DFT-r2SCAN run on palladium arsenide (Pd2As) (P-62m), cell and coordinates from the r²SCAN meta-GGA finished: product ρλ of resistivity and mean free path (constant mean free path, along a) = 14.0 ×10⁻¹⁶ Ω m², product ρλ of resistivity and mean free path (constant mean free path, along c) = 15.9 ×10⁻¹⁶ Ω m², product ρλ of resistivity and mean free path (constant mean free path, from the conductivity's mean over directions) = 14.6 ×10⁻¹⁶ Ω m²
DFT-HSE06 run on intermetallic CaGaSn (P63/mmc), cell and coordinates from the r²SCAN meta-GGA finished: product ρλ of resistivity and mean free path (constant mean free path, along a) = 109 ×10⁻¹⁶ Ω m², product ρλ of resistivity and mean free path (constant mean free path, along c) = 86.8 ×10⁻¹⁶ Ω m², product ρλ of resistivity and mean free path (constant mean free path, from the conductivity's mean over directions) = 101 ×10⁻¹⁶ Ω m²
r2SCAN + spin-orbit coupling run on LaMgRh (Pnma), r2SCAN structure, axes b < a < c finished: product ρλ of resistivity and mean free path (constant mean free path, along a) = 30.8 ×10⁻¹⁶ Ω m², product ρλ of resistivity and mean free path (constant mean free path, along b) = 19.3 ×10⁻¹⁶ Ω m², product ρλ of resistivity and mean free path (constant mean free path, along c) = 46.4 ×10⁻¹⁶ Ω m², product ρλ of resistivity and mean free path (constant mean free path, from the conductivity's mean over directions) = 28.3 ×10⁻¹⁶ Ω m²
TASK run on intermetallic LiPd2Sn (Fm-3m) (remark: not checked against measurements; the lattice has imaginary phonons at 295 K in one or more functionals) finished: product ρλ of resistivity and mean free path (constant mean free path) = 8.27 ×10⁻¹⁶ Ω m²